DFT results

Cd4ZnTe5 (I-4), (100) surface, 15.2 Å film | DFT (PBEsol) | calculated smallest direct gap: 0.955 eV; vs measured: Cd0.8Zn0.2Te (alloy, F-43m): optical gap 1.57 eV (300 K, transmission cut-on energy, optical transmission)
SbSe3Si (No. 148), atomically thin sheet, 1-layer slab | HSE06+D3 | calculated smallest direct gap: 2.144 eV | hole mass (harmonic mean over directions): 0.621 m_e
(110) Ca3H2Pb surface (No. 63), 20.8 Å thick film | HSEsol | calculated smallest direct gap: 0.454 eV
AgBaS2ScSe (No. 63) | HISS | calculated smallest direct gap: 2.444 eV | hole mass (harmonic mean over directions): 0.570 m_e
(010) wurtzite-derived BeN2Si surface, 8.6 Å thick film | HSE12s | calculated smallest direct gap: 5.011 eV
(11-20) GeSe3Sn2 surface (No. 156), 6.2 Å thick film | r2SCAN meta-GGA | calculated smallest direct gap: 1.148 eV
PtSSe (No. 8) | HSE06+D3 | calculated smallest direct gap: 0.618 eV
Y2Se3 (C2/c) | GW (G0W0 from PBE) | calculated smallest direct gap: 2.319 eV
MgCd2O3 (Cmc21), (100) surface, 5.3 Å film | r2SCAN meta-GGA | calculated smallest direct gap: 1.735 eV
(11-20) Ge5S2Se2Te surface (No. 160), 5.9 Å thick film | r2SCAN meta-GGA | calculated smallest direct gap: 1.185 eV
(100) ordered Si0.5Ge0.25Sn0.25 surface (No. 40), H-terminated 12.1 Å slab | HSE06 hybrid DFT | calculated smallest direct gap: 1.254 eV
(010) HgPSbSn3 surface (No. 11), 4.0 Å thick film | HSE06 hybrid DFT | calculated smallest direct gap: 0.494 eV
PbS2, slab cut parallel to the (010) plane, approx. thickness 10 Å, Sn instead of the outermost Pb | N12-SX | calculated smallest direct gap: 1.141 eV
Hf4Se8Te2Zr (No. 8), atomically thin sheet, 1-layer slab | HSE06+D3(BJ) | calculated smallest direct gap: 0.516 eV
(010) HgSSn surface (No. 11), 9.9 Å thick film | HSE06 hybrid DFT | calculated smallest direct gap: 0.649 eV
(110) CuInS2 surface (No. 62), 9.2 Å thick film | HSE06 hybrid DFT | calculated smallest direct gap: 1.799 eV; vs measured: bulk CuInS2 (chalcopyrite, I-42d): band gap 1.5 eV (298 K)